DFT results

Compound & Symmetry & Case & Method & Remark & Result & expt. \\
\hline
lithium copper silver oxide (LiCuAg6O4) & No. 5 & - & MACE-MPA-0+D3(BJ) (machine-learned potential) & without LO-TO splitting & highest-frequency Γ mode without LO–TO splitting 534 cm-1 & - \\
Al6Ga2P7N & Cm & - & DFT (PBE) & - & minimum first-shell coordination distance d_min of Al 1.953 Å & - \\
Zr5Al2C3 & R-3m & +3% uniaxial strain along [11-20] & r2SCAN meta-GGA & - & calculated band gap Eg 0.00 eV & - \\
zinc iron selenide (ZnFe2Se4) & No. 227 & - & DFT-LDA & - & magnetic moment 0.30 Bohr magnetons per atom & - \\
SnGeBi2Te5 & No. 160 & under +3% shear between [1-100] and [0001] & rev-vdW-DF2 & - & average nearest-neighbor distance ⟨dNN⟩ 3.023 Å; minimum first-shell coordination distance d_min of Te 2.860 Å; maximum distance from Te to its first-shell neighbors 3.416 Å & - \\
cadmium aluminum niobium sulfide (Cd2AlNbS6) & No. 146 & ε_biax = +0.75% in the (11-20) plane & DFT (PBE) & - & strain perpendicular to the (11-20) plane -0.539 % & - \\
fluorite-type CoSi2 & No. 225 & (001) biaxial strain, ε∥ = -3%, ε⊥ = 0 & r2SCAN meta-GGA & without LO-TO splitting & highest-frequency Γ mode without LO–TO splitting 395 cm-1 & - \\
3C-SiC & No. 216 & -1.5% axial strain in the [001] direction & SCAN & - & hole conductivity effective mass (directional harmonic mean) 0.475 m_0; elastic strain energy 2.571 meV per atom; applied uniaxial stress (σ > 0 for tension) -5.122 GPa & unstrained SiC (3C, F-43m): hole mass 0.45 m_e \\
ordered Sn0.5Ge0.5Te2 & No. 36 & - & r2SCAN meta-GGA & - & mean atomic volume 33.1 Å^3/atom & - \\
AuSbO2 & No. 156 & - & MACE-MPA-0 (machine-learned potential) & - & lowest Γ-point phonon frequency excluding acoustic modes (imaginary reported as negative) 25.76 cm-1 & - \\
InGa3N3Sb & No. 25 & +0.8% axial strain in the [100] direction & r2SCAN meta-GGA & - & N(E) within ~0.2 eV of EF 0.124 states/eV per atom & - \\
lead tin selenide (Pb4SnSe5) & No. 139 & ε_biax = +1% in the (001) plane & DFT (PBE) & - & elastic strain energy 2.192 meV per atom; average of the two in-plane principal stresses (tension taken as positive) 1.181 GPa & - \\
zinc lead sulfide (ZnPbS2) & No. 99 & at a pressure of 1 GPa & DFT-LDA & - & average Fermi velocity 4.984 10⁵ m/s & - \\
SrSiSb & No. 146 & - & PET-OMAD-S (machine-learned potential) & - & formation enthalpy -0.38 eV/atom & - \\
Si4C3Ge & No. 160 & - & rev-vdW-DF2 & - & cell length a 3.048 Å; c-axis length 39.87 Å; mass density 3.431 g/cm^3; average nearest-neighbor distance ⟨dNN⟩ 1.957 Å & - \\
ordered PtGe0.5Si0.5 & No. 31 & under +1.2% shear between [001] and [100] & PET-OMAD-S (machine-learned potential) & - & elastic strain energy 0.572 meV per atom; stress in shear 1.025 GPa & - \\